| crystal | space group | system | functional | remark | net reaction energy per atom removed [eV] |
|---|---|---|---|---|---|
| CdF2(111) | - | reaction Cd* + 2 F* + 2 HNMe2(g) → Cd vacancy + Cd(NMe2)2(g) + 2 HF(g) at a top Cd atom (originally bonded to 7 F), lateral cell area of 1.50 nm² | rev-vdW-DF2//r2SCAN+rVV10 | r2SCAN+rVV10 missed its lab check on which materials etch | 4.98 |
| CrF3(01-12), fivefold site | - | reaction Cr* + 3 F* + 3 Hhfac(g) → Cr vacancy + Cr(hfac)3(g) + 3 HF(g) at a top Cr atom (originally bonded to 5 F), lateral cell area of 1.27 nm² | RPBE//r2SCAN+rVV10 | r2SCAN+rVV10 missed its lab check on which materials etch; includes a rearrangement of the surface; its electronic state is in doubt | 1.75 |
| GaF3(01-12), fivefold site | - | reaction Ga* + 3 F* + SiH4(g) → Ga vacancy + GaHF2(g) + SiH3F(g) at a top Ga atom (originally bonded to 5 F), lateral cell area of 2.01 nm² | RPBE//r2SCAN+rVV10 | r2SCAN+rVV10 missed its lab check on which materials etch | 1.53 |
| bulk solid phase of SnF4 | I4/mmm | etch reaction SnF4(s) + Hacnac(g) → SnF3(acnac)(g) + HF(g) (acnac = 4-iminopent-2-en-2-olate) | HSE06-D3(BJ)//r2SCAN+rVV10 | only r2SCAN+rVV10 has a lab check's verdict | 1.06 |
| bulk ZrF4 | C2/c | etch reaction ZrF4(s) + 2 PEt3(g) → ZrF4(PEt3)2(g) | RPBE//r2SCAN+rVV10 | only r2SCAN+rVV10 has a lab check's verdict | -0.23 |
| fluorinated monoclinic HfO2(-111), with 18.3 F per nm² | - | reaction Hf* + 4 F* + 3 HNMe2(g) → Hf vacancy + HfF(NMe2)3(g) + 3 HF(g) at a top Hf atom (originally bonded to 6 F; already out on the surface, 6.3 Å from its lattice site), in a rebuilt form of the surface, 1.31 nm² cell | rev-vdW-DF2//r2SCAN+rVV10 | r2SCAN+rVV10 missed its lab check on which materials etch; the last uptake includes an O atom's return to its site; the surface has many rebuilt forms, and lower ones may exist; the surface is metastable, as it has a lower form | 5.32 |
| amorphous HfOF2 | - | reaction Hf* + 4 F* + 3 Hacac(g) → Hf vacancy + HfF(acac)3(g) + 3 HF(g) at a top Hf atom (originally bonded to 6 F), 1.39 nm² cell | RPBE//r2SCAN+rVV10 | r2SCAN+rVV10 missed its lab check on which materials etch; one site of one small amorphous model | 1.74 |
| LaCl3(10-10) | - | reaction La* + 3 Cl* + Hacnac(g) → La vacancy + LaCl2(acnac)(g) + HCl(g) (acnac = 4-iminopent-2-en-2-olate) at a top La atom (originally bonded to 8 Cl), lateral cell area of 1.96 nm² | r2SCAN+rVV10 | this method missed its lab check on which materials etch | 4.69 |
| α-AlF3(11-20) | - | reaction Al* + 3 F* + 2 C2H6(g) → Al vacancy + AlF(C2H5)2(g) + 2 HF(g) at a top Al atom (originally bonded to 5 F), 1.39 nm² cell | HSE06-D3(BJ)//r2SCAN+rVV10 | r2SCAN+rVV10 missed its lab check on which materials etch | 7.65 |
| fluorinated (111) surface of cubic bixbyite In2O3, 3.4 F atoms/nm² | - | reaction In* + 3 F* + 3 HI(g) → In vacancy + InI3(g) + 3 HF(g) at a top In atom (originally bonded to 3 O and 3 F), lateral cell area of 1.78 nm² | ωB97M-V//r2SCAN+rVV10 | r2SCAN+rVV10 missed its lab check on which materials etch | 3.76 |
| bulk solid phase of PdCl2 | Pnnm | etch reaction PdCl2(s) + 2 CH3CN(g) → PdCl2(CH3CN)2(g) | r2SCAN+rVV10 | - | 0.10 |
| bulk solid phase of CaF2 | Fm-3m | etch reaction CaF2(s) + PMe3(g) → CaF2(PMe3)(g) | r2SCAN+rVV10 | - | 3.74 |